DFT results

Compound & Space group & System & Method & Calculated HOMO-LUMO gap [eV] \\
\hline
Ag$_2$HgGeS$_4$ & I-42m & P replacing S, sublattice concentration 1/16 & hybrid DFT (HSE06) & 0.000 \\
In8P5Sb3 & P1 & As substituting for Sb (site 1 of 3), 1 in 6 & hybrid DFT (HSE06) & 0.026 \\
Pb$_2$CdTe$_3$ & P-3m1 & - & DFT (PBEsol) & 0.000 \\
Sb$_4$Te$_3$ & R-3m & Hf replacing Sb (6-fold site), sublattice concentration 1/16 & hybrid DFT (HSE06) & 0.000 \\